Calculated properties

With r²SCAN, we obtain for TbZnPO (space group R3̄m) an oxygen 2p occupation number per atom of 4.9 and a mean energy of the filled oxygen 2p states measured from the valence band edge of -4.47 eV.
Calculations on Eu-151 Moessbauer spectrometry of K₅EuTaP₄ (space group Cc) with r2SCAN+rVV10 yield a Eu isomer shift relative to EuF₃ of -10.9 mm/s, a quadrupole coupling eQV_zz at the Eu site of -16.63 mm/s, a Vzz at the Eu nucleus of -13.2 ×10²¹ V/m² and a ηQ(Eu) of 0.48.
Calculations on NdTbH2I4 (space group P-6m2) with r2SCAN+rVV10 yield a conduction-band effective mass parallel to the ab plane of 1.4 m_0 and an electron m* (∥ c) of 0.65 m_0.
With r2SCAN+rVV10, we obtain for RbTlGeSe2S (space group C2/m) a magnitude of the S quadrupole coupling constant of 24.1 MHz and a maximum sulfur nuclear quadrupole resonance (NQR) frequency of 12.7 MHz.
With r²SCAN, we obtain for Ir₅In₆ (space group Immm) a DOS at the Fermi level (SOC included) of 0.34 per eV per atom.
With r2SCAN+U, we obtain for NiGa₂MoO₆ (space group C2/c) a calculated bandgap of 1.78 eV.
With r²SCAN, we obtain for Ca3Ag2In (space group P4/mmm) a formation energy of -0.38 eV/atom.
With r2SCAN+U, we obtain for Cs3NpCl8 (space group Cc) a mean atomic volume of 34.6 Å³/atom.
Calculations on Ca₂LaPaBi₄ (space group P2/m) with r2SCAN+rVV10 yield a splitting of the top two valence bands of 0.00 eV.
With r²SCAN, we obtain for BaRh₃Si₂ (space group P6/mmm) a barium 5p occupation number per atom of 5.9, a band center ε_5p − EF of occupied Ba states of -13.11 eV, a rhodium 4d occupation number per atom of 8.5, a band center ε_4d − EF of occupied Rh states of -2.71 eV, a silicon 3p occupation number per atom of 2.8 and a band center ε_3p − EF of occupied Si states of -3.89 eV.
Calculations on C₆H₁₆In₂N₂Se₅ (space group C2/c) with r2SCAN with spin–orbit coupling yield a spin splitting of the valence band of 0.00 meV, a linear-in-k valence-band spin-splitting parameter of 0.00 eV Å, a conduction-band spin splitting of 0.00 meV and a conduction band spin splitting parameter αc of 0.00 eV Å.
With r²SCAN, we obtain for YAgAu₂ (space group Pmmn) a C11 of 146 GPa, a C12 of 82.6 GPa, a C13 of 86.4 GPa, a C22 of 108 GPa, a C23 of 90.9 GPa and a C33 of 159 GPa.
With HSE, we obtain for RbIrS2 (space group R-3m) a calculated smallest direct band-gap energy Eg,dir of 2.48 eV, a calculated fundamental gap including spin–orbit effects of 2.31 eV and a calculated Eg^dir (with SOC) of 2.47 eV.
Calculations on KAg3S2 (space group Fd-3m) with r²SCAN yield an Ag–S nearest-neighbor distance of 2.45 angstrom and a K–S nearest-neighbor distance of 3.21 angstrom.
With r²SCAN, we obtain for La₅Os₂O₁₂ (space group C2/m) a hole effective mass along the a axis of 3.6 m_0, a hole effective mass along the b axis of 7.5 m_0 and a hole effective mass mh* normal to the (001) plane of 49 m_0.
Calculations on NbNiCuIn (space group F4̄3m) with r²SCAN yield an Im ε_inter at ħω = 0.5 eV of 5.5, an Im ε_inter at ħω = 0.75 eV of 17, an Im ε_inter at ħω = 1 eV of 27, an Im ε_inter at ħω = 1.25 eV of 30, an Im ε_inter at ħω = 1.5 eV of 18 and an Im ε_inter at ħω = 2 eV of 21.